| Crystal | Case | Method | Remark | d<sub>min</sub>(O-Ru) [Å] | Average atoms-in-molecules (AIM) charge of the O solutes [e] | Average volume of Voronoi cells centered on O solute atoms [Å³] |
|---|---|---|---|---|---|---|
| O at an asymmetric GB (misorientation angle 70°, planes (10 -6 -4 1)/(8 -6 -2 -9)) in Ru (hcp) | lowest-energy solute arrangement identified, 3.97 per nm² | r2SCAN | the solute changed the boundary's structure; a lower structure may exist | 1.98 | -0.98 | 11.9 |